Computed values

crystal, space group, system, theory, remark, result
scandium trialuminide, "Pm-3m, cubic", "random distribution of Ag on the Al sublattice, 12.0 per 100 lattice sites, or 16% of the Al sites", PBEsol, -, shortest distance from Ag to the nearest Ag 2.89 Å; shortest distance from Ag to the nearest Sc 2.87 Å; shortest distance from Ag to the nearest Al 2.79 Å; shortest distance from Sc to the nearest Sc 3.92 Å; shortest distance from Sc to the nearest Al 2.80 Å; shortest distance from Al to the nearest Al 2.82 Å
gaseous Si(OMe)3(OiPr), -, name: isopropoxytrimethoxysilane, binary-encounter-Bethe (BEB) theory on G0W0 levels//ωB97X-D3(BJ), not checked against measurements, total electron-impact ionization cross section at 100 eV 26.8 Å²; total electron-impact ionization cross section at 200 eV 21.9 Å²; total electron-impact ionization cross section at 500 eV 13.1 Å²; total electron-impact ionization cross section at 1000 eV 8.01 Å²
clean β-Si3N4(10-10) slab, -, "surface Si atom (bonded to 3 N, and to F of the adsorbate; 0.1 Å above the adsorbate-free surface's top heavy atom) beside intact adsorbed HF, coverage 0.76 per nm²", r2SCAN ΔSCF on r2SCAN+rVV10 geometries, "its lab check passed, but had no case like this; at best metastable, as a reacted form is lower", "core-level Si 2p3/2 binding energy (from the vacuum level of the adsorbate-free surface, calibrated to one measured line) 108.64 eV; core-level Si 2p3/2 binding-energy shift (relative to the substrate's own line) 1.25 eV; initial-state part of the Si 2p3/2 shift (relative to the substrate's own line) 1.07 eV; final-state (screening) part of the Si 2p3/2 shift (relative to the substrate's own line) 0.18 eV"
gas-phase dissociative electron attachment e⁻ + LaH(NMe2)2 → LaH(NMe2) + NMe2⁻, -, -, PBE0-D3(BJ)//ωB97X-D3(BJ), not checked against measurements, thermochemical threshold energy at 0 K 3.05 eV
gaseous c-C4F7, -, name: heptafluorocyclobutyl radical, binary-encounter-Bethe (BEB) theory on G0W0 levels//ωB97X-D3(BJ), this method missed its lab check, peak total electron-impact ionization cross section 13.9 Å²
bare InAs(110), -, "S atom (in SH; bonded to H, and to In of the surface) of the adsorbed product of the step H2S → SH* + H* (H2S dissociates at a bond to H), coverage 0.64 per nm²", HSE06 ΔSCF on r2SCAN+rVV10 geometries, "its lab check passed, but had no case like this; the product may have lower forms", "core-level S 2p3/2 binding energy (from the vacuum level of the adsorbate-free surface, calibrated to one measured line) 165.97 eV"
NH3-mediated Ge–Si bond hydrolysis in GeH2(OH)–SiH3 (SiGe cluster model) in water, -, "3 further explicit waters, etchant at 1 mol/L, direct path with no adduct", LC-ωPBE-D3(BJ)/SMD//B3LYP-D4, this method missed its lab check; the change with temperature is unreliable; ωB97M-V's barriers for Ge and SiGe are far above those from measured etch rates, "log10 of the Eyring rate per bond in s⁻¹ (80 °C, 1 mol/L of etchant) -8.8"
RhH(PF3)4* → Rh(PF3)4* + H* on Rh(111) already carrying 5.7 × 10¹⁴ NH/cm², -, 1.57 nm² cell, optB88-vdW//rev-vdW-DF2, the same calculation in rev-vdW-DF2 missed its lab check on clean surfaces' barriers; an adsorbed state may be short-lived, activation barrier from the adsorbed reactant 0.10 eV
"Si(100)-2×1 surface saturated with H–Si–Si–NH2 dimers, all oriented the same way within a row", -, "surface Si atom (bonded to H and 2 Si, and to C of the adsorbate; 1.6 Å below the adsorbate-free surface's top heavy atom) beside reacted C2H4 (inserted into a surface Si-Si bond), coverage 0.85 per nm²", HSE06 ΔSCF on r2SCAN+rVV10 geometries, other products may be lower, "core-level Si 2p3/2 binding energy (from the vacuum level of the adsorbate-free surface, calibrated to one measured line) 103.84 eV; core-level Si 2p3/2 binding-energy shift (relative to the substrate's own line) 0.48 eV"
tetragonal SrTiO3, I4/mcm, "Ag on Ti's site, charge 0, spin 1/2, about C1 symmetry, nucleus: O with 1 Ti at 1.96 Å, 1 Ag at 1.99 Å and 3 Sr at 2.62 to 2.82 Å, 1.99 Å from the atom with the most spin", DD-PBE0 on HSE06 geometries, this charge is never the stable one; some of the distortion may be the host's own, isotropic ¹⁷O hyperfine coupling a -14.5 MHz; axial ¹⁷O hyperfine coupling b (A∥ = a + 2b) -6.00 MHz; quadrupole coupling eQVzz/h of ¹⁷O -7.76 MHz; net spin on the atom (in its Voronoi cell) 0.032 electrons
pristine NiAl(110), -, "C atom (bonded to H and 2 C; one of 4 alike) of intact adsorbed benzotriazole, coverage 1.08 per nm²", RPBE ΔSCF on r2SCAN+rVV10 geometries, not checked against measurements, "core-level C 1s binding-energy shift (relative to C bonded to H and 2 C in gaseous benzotriazole, a mean over 4 such atoms, after adding the adsorbate-free surface's work function) -1.42 eV"
Si–C acid hydrolysis by H3O⁺(aq) in SiC or SiCO modeled as a SiF3-CH2CH2SiH3 cluster, -, "3 further explicit waters, etchant at 1 mol/L, associative path", ωB97M-V/SMD//B3LYP-D4, "this method missed its lab check; probably too high, as the hydronium must stay beside the bond", "electronic energy of the reactant complex relative to the separated reactants -19.3 kJ/mol; electronic energy of the first transition state relative to the separated reactants (Si-O forms) -5.6 kJ/mol; electronic energy of the intermediate relative to the separated reactants (adduct) -9.6 kJ/mol; electronic energy of the second transition state relative to the separated reactants (Si-O forms, Si-C breaks and 2 H transfers) 115.6 kJ/mol; electronic energy of the product complex relative to the separated reactants -93.8 kJ/mol"